{"compound": "(112̄0) La₃Pd₄ surface", "space_group": "R3̄, #148", "method": "r2SCAN+rVV10", "electron work function [eV]": 3.4}
{"compound": "Zn₁₆Ti₅Ge₃O₃₂", "space_group": "C2/m, #12", "system": "spin-paired calculation", "method": "r2SCANh", "density ρ [g/cc]": 5.65}
{"compound": "(110) Heusler Pd₂ZrAl surface", "method": "r2SCAN meta-GGA", "surface energy per unit area [J/m²]": 1.5}
{"compound": "Pr2VO4(AsO4)", "space_group": "I-4m2", "system": "(100) surface", "method": "the study of adsorption in HSE06 (starting from r2SCAN's structures)", "DFT-HSE06 adsorption energy of atomic hydrogen [eV]": -0.24}
{"compound": "Na2ZnGeS4", "space_group": "I-4", "method": "r2SCAN meta-GGA", "enthalpy of formation [eV atom⁻¹]": -1.0}
{"compound": "Sr₂Bi₂S₅", "space_group": "P3̄m1, #164", "method": "HSE06+D3", "magnetization M [μB/atom]": 0.0}
{"compound": "diindium trisulfide", "space_group": "I4₁/amd, #141", "system": "start: r²SCAN, carriers: electrons", "method": "G0W0 from r2SCAN", "electron effective mass m* from single-shot GW along the axis of smallest mass [m_0]": 0.18, "maximum eigenvalue of the G0W0 electron effective mass tensor [m_0]": 0.20, "assured G0W0 electron DOS effective mass [m_0]": 0.18, "G0W0 Fermi surface complexity factor for electrons": 0.9, "assured N_v*K* for electrons from one-shot GW": 0.9}
{"compound": "Hf₅Si₄", "space_group": "P4₁2₁2, #92", "method": "OFR2", "enthalpy of formation [eV atom⁻¹]": -0.8}
{"compound": "Bi₂AsS₂", "space_group": "C2/m, #12", "method": "r2SCAN+rVV10", "volume [Å³ per atom]": 26}
{"compound": "Ca₂Hg₇", "space_group": "P3̄m1, #164", "method": "r2SCAN meta-GGA", "enthalpy of formation [eV atom⁻¹]": -0.4}
{"compound": "MgNi12Al3", "space_group": "P4/mmm", "method": "r2SCAN meta-GGA", "magnetization M [μB/atom]": 0.3}
{"compound": "LiMgPdSb", "space_group": "F4̄3m, #216", "method": "r2SCAN meta-GGA", "volume [Å³ per atom]": 18}
{"compound": "(122) V₂FeSi surface", "space_group": "Ama2, #40", "method": "r2SCAN meta-GGA", "surface energy per unit area [J/m²]": 2.6}
{"compound": "LiSrP", "space_group": "P63/mmc", "system": "(10-10) surface", "method": "r2SCAN meta-GGA", "surface energy per unit area [J/m²]": 0.7}
{"compound": "PuRu₂Si₂", "space_group": "I4/mmm, #139", "method": "r2SCAN meta-GGA", "magnetization M [μB/atom]": 0.0}
{"compound": "rock-salt ScN", "space_group": "Fm-3m", "method": "r2SCAN+rVV10", "elongation of the Wulff shape": 1, "flatness of the minimum-surface-energy crystal shape": 1, "dominant facet family's share of the equilibrium crystal shape (ECS) area [%]": 100, "weighted surface energy of the Wulff shape [J/m²]": 1.594, "E_form (5 nm NP) [eV atom⁻¹]": -2.089, "sphericity of the Wulff shape": 0.81}
{"compound": "NbCd7Sn8Sb8As8", "space_group": "P1", "method": "r2SCAN+rVV10", "enthalpy of formation [eV atom⁻¹]": -0.1}
{"compound": "AgGa₃(NO₂)₄(NO₃)₁₆", "space_group": "P1, #1", "method": "HSE06 hybrid DFT", "calculated direct gap E_g^dir [eV]": 1.64}
{"compound": "Ruddlesden-Popper Ba2ZrO4", "space_group": "I4/mmm", "system": "Zr on Ba's site", "method": "the study of a defect in DD-RSH-CAM (with r2SCAN's lattice and size correction)", "DD-RSH-CAM donor transition level below the conduction band minimum [eV]": 0.70, "DD-RSH-CAM depth of the defect's deepest level from the nearer band edge [eV]": 0.80}
{"compound": "SrZr(AsO₄)₂", "space_group": "C2/m, #12", "method": "r2SCANh", "magnetization M [μB/atom]": 0.0}
{"compound": "Ca₃MoO₆", "space_group": "R3̄, #148", "method": "an optimally tuned hybrid (PBE-based, with a spin-orbit correction)", "calculated difference between the minimum direct gap and the fundamental gap with the optimally tuned hybrid functional [eV]": 0.00}
{"compound": "Ba₂CdB₆O₁₂", "space_group": "R3̄, #148", "method": "HSE06 hybrid DFT", "calculated direct gap E_g^dir [eV]": 6.73}
{"compound": "Zr8C3N2", "space_group": "C2/m", "system": "(221) surface", "method": "r2SCAN meta-GGA", "surface energy per unit area [J/m²]": 1.8}
{"compound": "TiGeO₄", "space_group": "F4̄3m, #216", "method": "r2SCAN meta-GGA", "enthalpy of formation [eV atom⁻¹]": -2.5}